| Compound | System | Method | IAO atomic charge at the Si centre [e] | net atomic charge of the leaving Ge from IAO population analysis [e] |
|---|---|---|---|---|
| transition state 3 in the aqueous-phase Si–Ge scission of the SiGe model cluster Si(GeH₃)(OH)₂-GeH₃ by HF | 3 further explicit waters, etchant at 1 mol/L, associative path; at this point: H transfer | ωB97M-V/SMD//B3LYP-D4 | 1.61 | -0.21 |